Calculated properties

the reaction AlH3(N(CH3)3)* → AlH3* + N(CH3)3* on Al-terminated θ-CuAl2(001) precovered with 3.3 (Cp) per nm² (1.83 nm² cell) was studied in r2SCAN+rVV10//rev-vdW-DF2 (remark: the same calculation in rev-vdW-DF2 missed its lab check on clean surfaces' barriers; the barrier may be far too high, as the path may not begin at the reactant's lowest pose; the saddle has no imaginary mode on a rigid slab; the surface itself rearranges; the layer rearranges into a higher form than its reference, and a lower one may exist; the search may have missed a lower arrangement of the layer; the clean surface's cell may differ in width), where its ΔΔE_TS (covered − clean, each vs. gas phase) equals 0.74 eV.

H2O* → OH* + H* on Ir(111) already carrying 2.9 × 10¹⁴ CH2CHCH2/cm² (1.03 nm² cell) was studied in RPBE//rev-vdW-DF2 (remark: it binds differently on the clean surface), where its ΔΔE_TS (covered − clean, each vs. gas phase) equals 0.20 eV.

the reaction Ni(CO)4* → Ni(CO)3* + CO* on Si-terminated NiSi2(111) precovered with 2.6 N(CH3)2 per nm² (1.15 nm² cell) was studied in RPBE//rev-vdW-DF2 (remark: it binds differently on the clean surface), where its ΔΔE_TS (covered − clean, each vs. gas phase) equals 1.19 eV.

Within r2SCAN+rVV10//rev-vdW-DF2, the reaction Pt(CH3)3(Cp)* → Pt(CH3)3* + (Cp)* on Si-terminated PtSi(011) (axes b < a < c) precovered with 17.7 Pt per nm² (1.58 nm² cell) (remark: the same calculation in rev-vdW-DF2 missed its lab check on clean surfaces' barriers; the barrier may be far too high, as the path may not begin at the reactant's lowest pose; the surface itself rearranges; the clean surface's value is doubtful; it binds differently on the clean surface) is found to have a ΔΔE_TS (covered − clean, each vs. gas phase) of -1.44 eV.

the surface step SiH3CH3(ads) → CH3(ads) + SiH3(ads) on Co/Si-terminated CoSi(100) with a preadsorbed CH2CHCH2 coverage of 3.4 nm⁻² (1.17 nm² cell) was studied in optB88-vdW//rev-vdW-DF2 (remark: the same calculation in rev-vdW-DF2 missed its lab check on clean surfaces' barriers; the layer rearranges into a higher form than its reference, and a lower one may exist; the clean surface's value is doubtful), where its ΔΔE_TS (covered − clean, each vs. gas phase) equals 0.80 eV.

the reaction (CH3)2NNH2* → N(CH3)2* + NH2* on Ru(0001) precovered with 0.6 cymene per nm² (1.59 nm² cell, cymene: p-cymene) was studied in RPBE//rev-vdW-DF2 (remark: the clean surface's cell may differ in width), where its ΔΔE_TS (covered − clean, each vs. gas phase) equals 0.24 eV.

Within r2SCAN+rVV10//rev-vdW-DF2, the dissociation of adsorbed CH3OH into adsorbed CH2OH and H on Rh(211) with 1.7 preadsorbed Cp ligands per nm² (1.78 nm² cell) (remark: the same calculation in rev-vdW-DF2 missed its lab check on clean surfaces' barriers; the search may have missed a lower arrangement of the layer; the slab's lower magnetic state isn't used; the clean surface's cell may differ in width) is found to have a ΔΔE_TS (covered − clean, each vs. gas phase) of 0.17 eV.

Within rev-vdW-DF2, Si3H8* dissociating to SiH3SiH2SiH2* + H* on Ni/Si-terminated NiSi(111) at 1.3 iPr-amd/nm² (1.54 nm² cell, iPr-amd: N,N'-diisopropylacetamidinate) (remark: this method missed its lab check on clean surfaces' barriers; getting through the layer probably has a higher barrier; the clean surface's cell may differ in width) is found to have a ΔΔE_TS (covered − clean, each vs. gas phase) of 0.19 eV.

Within rev-vdW-DF2, CH3CH2OH* → CH3CHOH* + H* on Mo(110) already carrying 4.5 × 10¹⁴ N(CH3)2/cm² (1.12 nm² cell) (remark: this method missed its lab check on clean surfaces' barriers; the layer rearranges into a higher form than its reference, and a lower one may exist; it binds differently on the clean surface) is found to have a ΔΔE_TS (covered − clean, each vs. gas phase) of 0.72 eV.

Within optB88-vdW//rev-vdW-DF2, SiH2I2* dissociation to SiH2I* + I* on the (112) face of Si-terminated tetragonal MoSi2 carrying 2.4 (CH3)3CN per nm² (1.65 nm² cell) (remark: the same calculation in rev-vdW-DF2 missed its lab check on clean surfaces' barriers; the clean surface's cell may differ in width) is found to have a ΔΔE_TS (covered − clean, each vs. gas phase) of 0.43 eV.

Within optB88-vdW//rev-vdW-DF2, H2* → 2 H* on the (10-12) facet of TaSi2, Si-terminated and precovered with 5.2 Cl per nm² (1.53 nm² cell) (remark: the same calculation in rev-vdW-DF2 missed its lab check on clean surfaces' barriers; the clean surface's value is doubtful; it binds differently on the clean surface) is found to have a ΔΔE_TS (covered − clean, each vs. gas phase) of -0.29 eV.

the reaction SiH2I2* → SiHI2* + H* on Ni-terminated δ-Ni2Si(100) (axes b < a < c) precovered with 13.4 Si per nm² (1.05 nm² cell) was studied in r2SCAN+rVV10//rev-vdW-DF2 (remark: the same calculation in rev-vdW-DF2 missed its lab check on clean surfaces' barriers; the surface itself rearranges; it binds differently on the clean surface), where its ΔΔE_TS (covered − clean, each vs. gas phase) equals 2.46 eV.

the reaction Co(CO)3(NO)* → Co(CO)2(NO)* + CO* on Si-terminated CoSi2(111) precovered with 5.4 I per nm² (1.12 nm² cell) was studied in r2SCAN+rVV10//rev-vdW-DF2 (remark: the same calculation in rev-vdW-DF2 missed its lab check on clean surfaces' barriers; DFT didn't follow the whole path; the clean surface's value is doubtful; it binds differently on the clean surface), where its ΔΔE_TS (covered − clean, each vs. gas phase) equals 0.13 eV.

the dissociation of adsorbed Ni(CO)4 into adsorbed Ni(CO)3 and CO on mixed Al/Ni-terminated NiAl(110) precovered with 12.8 aluminum atoms per nm² (0.94 nm² cell) was studied in optB88-vdW//rev-vdW-DF2 (remark: the same calculation in rev-vdW-DF2 missed its lab check on clean surfaces' barriers; the saddle has no imaginary mode on a rigid slab; the surface itself rearranges; the clean surface was searched harder than the layer; the clean surface's value is doubtful), where its ΔΔE_TS (covered − clean, each vs. gas phase) equals 1.22 eV.

the elementary step WOCl4* → WOCl3* + Cl* on the Si termination of tetragonal WSi2(112) at 7.2 nm⁻² H precoverage (1.24 nm² cell) was studied in RPBE//rev-vdW-DF2 (remark: the layer rearranges into a higher form than its reference, and a lower one may exist; the clean surface was searched harder than the layer; DFT didn't follow the whole path; the clean surface's value is doubtful; it binds differently on the clean surface), where its ΔΔE_TS (covered − clean, each vs. gas phase) equals 1.07 eV.

Within RPBE//rev-vdW-DF2, the reaction CCHCHCHC* → CHCHCHC* + C* on Ru/Si-terminated CsCl-type RuSi(110) precovered with 14.4 Si per nm² (0.97 nm² cell) (remark: the barrier may be too high, as the path starts above the reactants' lowest state; the surface itself rearranges; the layer rearranges into a higher form than its reference, and a lower one may exist) is found to have a ΔΔE_TS (covered − clean, each vs. gas phase) of -1.18 eV.

Within rev-vdW-DF2, the dissociation of adsorbed MoOBr into adsorbed MoBr and adsorbed O on the Si-terminated (110) surface of Mo3Si precovered with 8.9 O per nm² (1.35 nm² cell) (remark: this method missed its lab check on clean surfaces' barriers; the layer has a lower arrangement that the search missed; the layer rearranges into a higher form than its reference, and a lower one may exist) is found to have a ΔΔE_TS (covered − clean, each vs. gas phase) of 0.18 eV.

Within rev-vdW-DF2, the reaction TiCpCl3* → TiCpCl2* + Cl* on Al-terminated γ-TiAl(110) precovered with 3.7 CH3CH(CH2)CH3 per nm² (1.37 nm² cell) (remark: this method missed its lab check on clean surfaces' barriers; the barrier may be too high, as the path starts above the reactants' lowest state; the surface itself rearranges; the layer rearranges into a higher form than its reference, and a lower one may exist; may include a further rebuilding of the surface; it binds differently on the clean surface; the clean surface's value is doubtful) is found to have a ΔΔE_TS (covered − clean, each vs. gas phase) of 1.02 eV.

the reaction Al(CH3)F* → Al(CH3)* + F* on Al/Rh-terminated RhAl(110) precovered with 6.9 Al(CH3) per nm² (1.01 nm² cell) was studied in optB88-vdW//rev-vdW-DF2 (remark: the same calculation in rev-vdW-DF2 missed its lab check on clean surfaces' barriers; the saddle has no imaginary mode on a rigid slab; the surface itself rearranges; the layer rearranges into a higher form than its reference, and a lower one may exist), where its ΔΔE_TS (covered − clean, each vs. gas phase) equals 2.23 eV.

the reaction SiHCl3* → SiHCl2* + Cl* on Si-terminated IrSi(011) (axes b < a < c) precovered with 3.8 PF3 per nm² (1.57 nm² cell) was studied in RPBE//rev-vdW-DF2 (remark: a lower path, on which other bonds change too, may exist; the clean surface's value is doubtful), where its ΔΔE_TS (covered − clean, each vs. gas phase) equals 1.98 eV.

Within optB88-vdW//rev-vdW-DF2, the SiH2Cl–Cl bond-breaking step SiH2Cl2* → SiH2Cl* + Cl* on Si-terminated NbSi2(10-12) with 7.8 CH3 nm⁻² preadsorbed (1.53 nm² cell) (remark: the same calculation in rev-vdW-DF2 missed its lab check on clean surfaces' barriers; the surface itself rearranges; the layer rearranges into a higher form than its reference, and a lower one may exist; may include a further rebuilding of the surface; it binds differently on the clean surface) is found to have a ΔΔE_TS (covered − clean, each vs. gas phase) of 1.24 eV.

Within RPBE//rev-vdW-DF2, the reaction Ru(acac)3* → Ru(acac)2* + acac* on Al-terminated RuAl(100) precovered with 11.2 H per nm² (1.61 nm² cell, acac: acetylacetonate) (remark: the clean surface's value is doubtful) is found to have a ΔΔE_TS (covered − clean, each vs. gas phase) of -1.80 eV.

Within r2SCAN+rVV10//rev-vdW-DF2, the reaction Ti(CH3CH(CH3)O)4* → Ti(CH3CH(CH3)O)3(CH3C(CH3)O)* + H* on Si-terminated C54-TiSi2(111) precovered with 2.8 CH3CH(CH3)O per nm² (1.82 nm² cell) (remark: the same calculation in rev-vdW-DF2 missed its lab check on clean surfaces' barriers; the surface itself rearranges; the search may have missed a lower arrangement of the layer; it binds differently on the clean surface) is found to have a ΔΔE_TS (covered − clean, each vs. gas phase) of 1.61 eV.